First-principles data

CdTe in F-43m, in biaxial tension in (100), equal strains in the plane, free along its normal | RPBE | mean in-plane true stress (at 12% biaxial strain) 3.31 GPa | mean in-plane true stress (at 14% biaxial strain) 3.76 GPa | mean in-plane true stress (at 16% biaxial strain) 4.24 GPa | mean in-plane true stress (at 18% biaxial strain) 4.74 GPa
GeTe in R3m, polar rhombohedral structure, in biaxial tension in (0001), equal strains in the plane, free along its normal | r²SCAN (remark: past the first instability in r2SCAN) | mean in-plane true stress (at 4% biaxial strain) 3.31 GPa | mean in-plane true stress (at 6% biaxial strain) 4.66 GPa | mean in-plane true stress (at 8% biaxial strain) 5.83 GPa | mean in-plane true stress (at 10% biaxial strain) 6.80 GPa | mean in-plane true stress (at 12% biaxial strain) 7.59 GPa | mean in-plane true stress (at 14% biaxial strain) 8.21 GPa
ZrN in Fm-3m, in biaxial tension in (111), equal strains in the plane, free along its normal | RPBE (remark: past the first instability in r2SCAN) | mean in-plane true stress (at 12% biaxial strain) 36.5 GPa | mean in-plane true stress (at 14% biaxial strain) 39.6 GPa | mean in-plane true stress (at 16% biaxial strain) 41.6 GPa | mean in-plane true stress (at 18% biaxial strain) 42.2 GPa | mean in-plane true stress (at 19% biaxial strain) 41.7 GPa | mean in-plane true stress (at 20% biaxial strain) 38.0 GPa